crystal	symmetry	system	method	result
Mo2WRu3Ni6	No. 12	-2.4% biaxial strain in the (001) plane	PBEsol	softest optical mode frequency at q = 0 (negative if unstable) 92.00 1/cm
AgSn4	No. 139	-	r2SCAN	calculated VBM–CBM gap 0.00 eV
YGaI4	No. 12	-	rVV10	B0 15 GPa
Ca4AsSbO	No. 107	+1.6% biaxial strain in the (100) plane, other dimensions held	PBEsol	calculated minimum vertical band gap 1.194 eV